alpha-bismuth tantalate; G0W0@r2SCAN; computed excess of the least direct gap over the band gap by G0W0, before the exciton: 0.04 eV
LiMgGaF6 in P42nm; G0W0@r2SCAN; computed excess of the least direct gap over the band gap by G0W0, before the exciton: 0.00 eV
Rb2Sn3O7 in Pnma; G0W0@r2SCAN; computed excess of the least direct gap over the band gap by G0W0, before the exciton: 0.00 eV
Ca4MgO5 in I4, tetragonal; G0W0@r2SCAN; computed excess of the least direct gap over the band gap by G0W0, before the exciton: 0.00 eV
Sr2SeS in R-3m; G0W0@r2SCAN; computed excess of the least direct gap over the band gap by G0W0, before the exciton: 0.55 eV
alacranite (As8S9) in P2/c, monoclinic; G0W0@r2SCAN; computed excess of the least direct gap over the band gap by G0W0, before the exciton: 0.00 eV
pyrochlore Y2Ge2O7 in Fd-3m; G0W0@r2SCAN; computed excess of the least direct gap over the band gap by G0W0, before the exciton: 0.17 eV
Cs2Li3GaO4 in Ibam; G0W0@r2SCAN; computed excess of the least direct gap over the band gap by G0W0, before the exciton: 0.00 eV
aluminum tantalate in C2/m, monoclinic; G0W0@r2SCAN; computed excess of the least direct gap over the band gap by G0W0, before the exciton: 0.31 eV
orthorhombic calcium titanate; G0W0@r2SCAN; computed excess of the least direct gap over the band gap by G0W0, before the exciton: 0.00 eV
Hf3SnO8 in P1, triclinic; G0W0@r2SCAN; computed excess of the least direct gap over the band gap by G0W0, before the exciton: 0.00 eV
Mg2C3 in Pnnm; G0W0@r2SCAN; computed excess of the least direct gap over the band gap by G0W0, before the exciton: 1.08 eV
CdZn3S4 in P-43m; G0W0@r2SCAN; computed excess of the least direct gap over the band gap by G0W0, before the exciton: 0.00 eV
K3I2Br in P-3m1, trigonal; G0W0@r2SCAN; computed excess of the least direct gap over the band gap by G0W0, before the exciton: 0.00 eV
Tl2SeS in Fmmm, orthorhombic; G0W0@r2SCAN; computed excess of the least direct gap over the band gap by G0W0, before the exciton: 0.62 eV
Ga4SnO8 in C2/m, monoclinic; G0W0@r2SCAN; computed excess of the least direct gap over the band gap by G0W0, before the exciton: 0.05 eV
Ca2ScSbO6 in P2_1/c, monoclinic; G0W0@r2SCAN; computed excess of the least direct gap over the band gap by G0W0, before the exciton: 0.20 eV
magnesium orthotellurate in R3, rhombohedral; G0W0@r2SCAN; computed excess of the least direct gap over the band gap by G0W0, before the exciton: 0.13 eV
YMoB4 in Pbam, orthorhombic; G0W0@r2SCAN; computed excess of the least direct gap over the band gap by G0W0, before the exciton: 0.10 eV
MgCdO2 in R-3m, rhombohedral; G0W0@r2SCAN; computed excess of the least direct gap over the band gap by G0W0, before the exciton: 0.54 eV
CdGe2O5 in P-1, triclinic; G0W0@r2SCAN; computed excess of the least direct gap over the band gap by G0W0, before the exciton: 0.17 eV
CaGe4O9 in P321; G0W0@r2SCAN; computed excess of the least direct gap over the band gap by G0W0, before the exciton: 0.06 eV
GeSi2O6 in C2/c; G0W0@r2SCAN; computed excess of the least direct gap over the band gap by G0W0, before the exciton: 0.23 eV
orthorhombic perovskite zinc metagermanate; G0W0@r2SCAN; computed excess of the least direct gap over the band gap by G0W0, before the exciton: 0.00 eV